Calculated properties

At the GGA-PBEsol level, hexagonal ScHfN (scandium hafnium nitride) in P-6m2 shows a heat of formation of -1.34 eV per atom.

At the r²SCAN level, tetragonal Na<sub>2</sub>BaSiTe<sub>4</sub> in I-42m shows a heat of formation of -1.03 eV per atom.

At the GGA-PBEsol level, orthorhombic intermetallic Ca<sub>2</sub>Zn<sub>4</sub>AlGa<sub>3</sub> in C222 shows a heat of formation of -0.33 eV per atom.

At the HSE level, cubic ZrPt<sub>3</sub>B (zirconium platinum boride) in Pm-3m shows a heat of formation of -0.57 eV per atom.

According to LDA, Sc3GaN4 in Pmmm has a heat of formation of -1.82 eV per atom.

At the WC level, BaMgZn2Al2 in P-3m1 shows a heat of formation of -0.21 eV per atom.

According to vdW-DF3-opt1, In7As5Sb2 in I-4m2 (remark: doubtful: it includes the strain energy of another functional's geometry) has a heat of formation of -0.14 eV per atom.

At the vdW-DF-cx level, orthorhombic Mo<sub>4</sub>C<sub>3</sub> (molybdenum carbide) in Cmmm (remark: doubtful: it includes the strain energy of another functional's geometry) shows a heat of formation of -0.10 eV per atom.